Task: estimate the r2SCAN result for a near-interfacial (V_O + NH) defect in a-SiO₂/a-InGaZnO₄ heterostructure model 2 (distance from interface 1 into the amorphous InGaZnO₄: 3.2 Å) (remark: one site in one model; a nearby site is lower; a lower state of another sort isn't counted; a lower structure may be missing; the passivant doesn't stay bonded at the defect; includes a wider rearrangement of the stack; not checked against measurements).
Answer: Eb (positive if bound) relative to an isolated NH radical at fixed charge +2 2.68 eV and energy gain upon attaching a gas-phase NH radical (EF − E_VBM = 0 in amorphous InGaZnO₄) 2.68 eV

Q: What does HSE06 give for an O vacancy with added NH near the a-Al₂O₃/a-In₃GaZn₂O₈ interface (distance from interface 1 into the amorphous In₃GaZn₂O₈: 0.4 Å) (remark: one site in one model; a lower structure may be missing; not checked against measurements)?
A: The Eb (positive if bound) relative to an isolated NH radical at fixed charge +2 is 1.62 eV and the Eb(NH) (free-radical reference, EF = E_CBM of a-In₃GaZn₂O₈, positive if bound) is 3.23 eV.

Task: estimate the HISS result for an O vacancy with added NH near the a-Al₂O₃/a-InGaZnO₄ interface (distance from interface 1 into the amorphous InGaZnO₄: 1.5 Å) (remark: one site in one model; a nearby site is lower; a lower state of another sort isn't counted; a lower structure may be missing; not checked against measurements).
Answer: Eb (positive if bound) relative to an isolated NH radical at fixed charge +2 3.63 eV and E_bind relative to a free NH radical (EF = EV + Eg/2 in amorphous InGaZnO₄, positive if exothermic) 3.63 eV